Calculated properties

compound & method & reactant Pd-Cl distance to the leaving group [Å] & sum of Wiberg-Mayer bond orders to the leaving ligand & relaxed bond force constant k$_{relaxed}$ for the bond that dissociates [N/m] & sum of Bader atomic charges over the leaving ligand in the reactant [e] & electronic dissociation energy to frozen fragments [kJ mol⁻¹] \\
\hline
gas-phase reaction PdCl2(PMe3)2 → PdCl(PMe3)2 + Cl & PBE0-D3(BJ) & 2.303 & 0.45 & 172 & -0.57 & 391 \\